{"formula": "Si0.5Ge0.5(100)-(2×1), with one H on each dimer atom", "case": "C atom (in C4H10AlO; bonded to 3 H and C; one of 2 alike) of the adsorbed product of the step Si-H* + AlMe2(OiPr) → Si-AlMe(OiPr)* + CH4, coverage 0.82 per nm²", "xc": "PBEsol ΔSCF on r²SCAN+rVV10 geometries", "remark": "not checked against measurements; one random arrangement of the alloy; the product may have lower forms", "shift in carbon 1s binding energy from that of carbon bonded to 3 H and one C in gaseous dimethylaluminium isopropoxide [eV]": -1.04}
{"formula": "bare TiO2(110) in the rutile structure", "case": "ordered monolayer of the phosphonic acid C11H25O3P (R-PO(OH)2 → RPO3H* + H*, R = undecyl, H* on a surface anion), 5.23 molecules/nm², 2 per cell", "xc": "BEEF-vdW on rev-vdW-DF2 geometries", "remark": "not checked against measurements; sensitive to the slab's thickness; not every molecule is bonded to the surface; protons moved, so the layer isn't quite the equation's product", "energy of reaction per attached molecule starting from the unfunctionalised substrate and the gas (negative if downhill) [eV]": -1.90}